DFT results

[r2SCAN] cation-codoped polar orthorhombic HfO2 containing Y (6.25% of cation sites) and Nb (6.25% of cation sites), film orientation (001), biaxial strain +2%, alloy model: one Hf28Y2Nb2O64 SQS, domain state: single, tensor axes: 1 = long axis, 3 = P direction from the fluorite reference (remark: not checked against measurements): d33,eff of a clamped film along the film normal = -6.60 pm/V